DFT results

Within LDA, the (100) surface of Zn5S4Se in Imm2 (5.7 Å film) (remark: doubtful: it includes the strain energy of another functional's geometry) is found to have a surface energy per unit area of 0.65 J m⁻². Within rigid-ion Morse (force field), the (010) GeZrO<sub>4</sub> surface in P2<sub>1</sub>/m, #11 (5.6 Å thick) is found to have a surface energy per unit area of 2.11 J m⁻². Within GGA-PBEsol, the (100) NbRuO<sub>4</sub> surface in Cmmm, #65 (13.0 Å thick) is found to have a ⟨d<sub>NN</sub>⟩ of 1.942 Å, a height difference between the highest and lowest nuclei in the film of 12.30 Å and a min. internuclear distance of 1.818 Å. Cd<sub>5</sub>SSe<sub>4</sub> in Imm2, #44 was studied in PBE+D3(BJ), where its hole eff. mass (directional harmonic avg.) equals 0.198 m₀. Within GFN1-xTB (tight binding), B<sub>2</sub>NAs in P1, #1 is found to have a V/N of 10.5 A^3/atom. the (0001) ilmenite-type MgGeO<sub>3</sub> surface (4.6 Å thick) was studied in LDA, where its valence band maximum below the vacuum level equals 5.14 eV. In replacing Sn (next to 1 Ge and 3 Si) in Sn<sub>2</sub>Ge<sub>5</sub>Si in P3m1, #156 (In doping level: 25%) was studied in r²SCAN, where its lattice constant a equals 4.117 Å, its c-axis lattice parameter equals 13.80 Å, its ⟨d⟩ from the doped site to its 4 NNs equals 2.604 Å and its volumetric strain based on volume per atom equals -0.366 %. W<sub>3</sub>NbS<sub>4</sub>Se<sub>4</sub> in Cm, #8 was studied in r2SCAN+D3(BJ), where its formation energy from the elements equals -0.87 eV/atom. Within r2SCAN+rVV10, Cl substituting for O (next to 2 Ta) in TaNbO5 in Pm (1 in 20) is found to have a substitution energy of 3.35 eV. Within GGA-PBEsol, a (001)-oriented film of Ni<sub>2</sub>GeSi (approximately 12 Å thick, indexed in the ordered unit cell, with Sn on the outermost Ge sites) is found to have a WF of 4.38 eV. Within GGA-PBE, Mg2Cd3ZnO6 in C2/m (remark: doubtful) is found to have a hole eff. mass (directional harmonic avg.) of 0.881 m₀. The (100) surface of BaHCl in P4/nmm (4.3 Å film) was studied in HSE06@PBE, where its computed E<sub>g</sub> (direct) equals 5.105 eV.